DFT results

We ran rev-vdW-DF2 on the reaction C2H5* + O* → CH3CH* + OH* on the Ru(10-15) surface and found that its C-H distance in the transition state (breaking bond) is 1.39 Å, its H-O distance in the transition state (forming bond) is 1.33 Å, its magnitude of the transition state's imaginary frequency (rigid slab) is 1439 cm-1, its net Bader charge on the adsorbate in the transition state is -1.02 e and its zero-point correction to the forward barrier is -0.14 eV.